{"formula": "Heusler NbRu₂Al", "case": "(110) surface plane, 4.4 Å film", "xc": "r2SCAN meta-GGA", "WF [eV]": 4.64}
{"formula": "TaNbN₂", "sg": "P6̄m2", "case": "(112̄0) surface plane, 7.4 Å film", "xc": "DFT (PBEsol)", "WF [eV]": 4.11}
{"formula": "CsCl-type TiZn", "case": "(110) surface plane, 8.8 Å film", "xc": "DFT (PBE)", "WF [eV]": 4.54}
{"formula": "SrAg₂", "sg": "Imma", "case": "(110) surface plane, 8.2 Å film", "xc": "DFT (PBE)", "WF [eV]": 3.24}
{"formula": "ScNbS₄", "sg": "P2/m", "case": "2D slab, 3 layers", "xc": "DFT (PBEsol)", "WF [eV]": 6.15}
{"formula": "B20 CoSi", "sg": "P2₁3", "case": "(001) surface plane, 6.6 Å film", "xc": "revPBE", "WF [eV]": 4.44, "lab value": "CoSi (P213): work function 4.87 eV (polycrystal)"}
{"formula": "Pd", "case": "(311)-oriented film, about 10 Å thick", "xc": "DFT (PBEsol)", "WF [eV]": 5.05}
{"formula": "WMoGe₂Si₂", "sg": "Cm", "case": "(010) surface plane, 9.8 Å film", "xc": "r2SCAN meta-GGA", "WF [eV]": 4.84}
{"formula": "PdAg₂", "sg": "C2/m", "case": "(100) surface plane, 4.2 Å film", "xc": "DFT (PBEsol)", "WF [eV]": 4.60}
{"formula": "Hf2Se3Te", "sg": "Cm", "case": "sheet, 2 layers", "xc": "PBE+D3(BJ)", "remark": "doubtful", "WF [eV]": 4.92}
{"formula": "MnP-type PtSi", "case": "(100) surface plane, 11.2 Å film", "xc": "DFT (PBE)", "WF [eV]": 5.01, "lab value": "PtSi (Pnma): work function 5.4 eV (approximate mid-value of reported values)"}
{"formula": "Sr2N", "sg": "R-3m", "case": "(11-20) surface, 9.5 Å film", "xc": "r²SCAN+D3(BJ)", "WF [eV]": 2.19}
{"formula": "ScSe", "case": "(001)-oriented film, about 8 Å thick, with Pb for the outermost Sc", "xc": "DFT (PBEsol)", "WF [eV]": 3.22}
{"formula": "PbSi₃C₃Sn", "case": "2D slab", "xc": "r2SCAN meta-GGA", "remark": "doubtful", "WF [eV]": 4.12}
{"formula": "CoCuSbAs", "sg": "P3m1", "case": "(112̄0) surface plane, 3.8 Å film", "xc": "DFT (PBEsol)", "WF [eV]": 4.47}
{"formula": "CaRuO3", "sg": "Pnma", "case": "(100) surface, 8.3 Å film", "xc": "DFT (PBEsol)", "WF [eV]": 4.53}
{"formula": "PbSiAs₂", "sg": "R3m", "case": "2D slab, 3 layers", "xc": "DFT-LDA", "remark": "doubtful", "WF [eV]": 3.74}
{"formula": "HfWVC3", "sg": "P3m1", "case": "(11-20) surface, 7.8 Å film", "xc": "DFT (PBE)", "WF [eV]": 3.90}
{"formula": "hcp Ni", "sg": "P63/mmc", "case": "(10-10) surface, 8.5 Å film", "xc": "DFT (PBEsol)", "WF [eV]": 5.10, "lab value": "Ni (Fm-3m): work function 5 eV (approximate, surface before oxidation)"}
{"formula": "TiNbCN", "sg": "P3m1", "case": "(112̄0) surface plane, 7.4 Å film", "xc": "vdW-DF-cx", "WF [eV]": 3.47}
{"formula": "SrGaAl₂As", "sg": "P3m1", "case": "(112̄0) surface plane, 6.4 Å film", "xc": "DFT (PBEsol)", "WF [eV]": 3.77}
{"formula": "HfTiGe2Si2", "sg": "F222", "case": "(110) surface, 4.4 Å film", "xc": "DFT (PBE)", "WF [eV]": 4.49}
{"formula": "PtPdSi", "sg": "I-4m2", "case": "(100) surface, 6.1 Å film", "xc": "r2SCAN meta-GGA", "WF [eV]": 4.92}
{"formula": "Si₄CGe₃", "sg": "Cm", "case": "(010) surface plane, 7.3 Å film", "xc": "DFT-LDA", "WF [eV]": 4.94}
{"formula": "ThAl2", "sg": "P6/mmm", "case": "(11-20) surface, 11.0 Å film", "xc": "r²SCAN+rVV10", "WF [eV]": 4.15}
{"formula": "Ti", "case": "(0001)-oriented film, about 12 Å thick", "xc": "DFT (PBEsol)", "WF [eV]": 4.56}
{"formula": "IrPtSi₂", "sg": "P2₁/m", "case": "(010) surface plane, 7.1 Å film", "xc": "r2SCAN meta-GGA", "WF [eV]": 4.93}
{"formula": "GeAs", "case": "aluminum-on-germanium substitution (site 3 of 3) in a sheet, 8.33% Al", "xc": "DFT-LDA", "WF [eV]": 5.54}
{"formula": "1T-TiSe₂", "case": "2D slab, 2 layers", "xc": "DFT (PBE)", "WF [eV]": 5.40}
{"formula": "NbAl3", "case": "(100) film, about 8 Å thick, with W for the outermost Al", "xc": "rSCAN", "WF [eV]": 5.01}
{"formula": "Li₂GaPTe", "case": "(110)-oriented film, about 10 Å thick (on the ordered crystal's own axes)", "xc": "r2SCAN meta-GGA", "WF [eV]": 4.69}
{"formula": "PtCoSi₄", "sg": "R3̄m", "case": "(112̄0) surface plane, 5.8 Å film", "xc": "DFT (PBE)", "WF [eV]": 4.96}